[PBEsol ΔSCF on r2SCAN+rVV10 geometries] amorphous SiO2 with 4.1 OH per nm², Si atom (in C2H7NSi; bonded to H and N, and to 2 O of the surface) of the adsorbed product of the step O-H* + O-SiH(NMe2)2* → (O)2SiH(NMe2)* + HNMe2 (earlier: SiH(NMe2)3 binds at O-H and loses NMe2 as HNMe2), coverage 0.69 per nm² (remark: not checked against measurements; one small patch, and a learned potential made the glass; the surface is metastable, as it has a lower form; the product may have lower forms): core-level Si 2p3/2 binding-energy shift (relative to Si bonded to H and 3 N in gaseous SiH(NMe2)3) = 1.53 eV
[r2SCAN ΔSCF on r2SCAN+rVV10 geometries] hydroxylated α-Al2O3(0001), with 15.3 bridging OH per nm², Si atom (in C6H15O3Si; bonded to 3 O, and to O of the surface) of the adsorbed product of the step O-H* + Si(OEt)4 → O-Si(OEt)3* + EtOH, coverage 0.73 per nm² (remark: not checked against measurements; the product may have lower forms): core-level Si 2p3/2 binding-energy shift (relative to Si bonded to 4 O in gaseous Si(OEt)4) = -0.69 eV, initial-state part of the Si 2p3/2 shift (relative to Si bonded to 4 O in gaseous Si(OEt)4) = 0.16 eV, final-state (screening) part of the Si 2p3/2 shift (relative to Si bonded to 4 O in gaseous Si(OEt)4) = -0.85 eV